Computed values

## AgCo2BO4 (I-42m)
DFT (PBEsol) results
remark: not the ground state
magnetic moment: 0.75 μ_B/atom

## Ni2AuAg (Fm-3m)
rSCAN results
magnetic moment: 0.17 μ_B/atom

## Cu3Co4Ge2 (P-3m1)
HSE06 hybrid DFT results
magnetic moment: 0.85 μ_B/atom

## MgMnPt2 (Pmmm), pressure: 1.5 GPa
HSE12 results
magnetic moment: 0.00 μ_B/atom

## Fe2CoPtNi2 (P4mm)
r2SCAN meta-GGA results
magnetic moment: 1.59 μ_B/atom

## FePtNi (I4mm)
DFT (PBEsol) results
magnetic moment: 1.24 μ_B/atom

## YCrO3 (R-3c), at the lattice parameters of LaCrO3
PBEsol+SOC results
magnetic moment: 0.60 μ_B/atom

## Na2MoF5 (P4/mmm)
r2SCAN meta-GGA results
remark: not the ground state
magnetic moment: 0.38 μ_B/atom